r²SCAN predicts that AuCuSn2 (P-1) has an electronic density of states near the Fermi level (within about 0.4 eV) of 0.344 states/eV per atom.

AM05 gives BiCdCl6K (P312) (remark: doubtful) a direction-averaged hole mass mh (harmonic mean) of 5.411 m_e.